Simulation summary

DFT-r2SCAN gives Cs2CeI3Br3 (P1) an enthalpy of mixing ΔH_mix from the P3̄m1 end members Cs₂CeBr₆ and Cs₂CeI₆ of 5.716 meV atom⁻¹.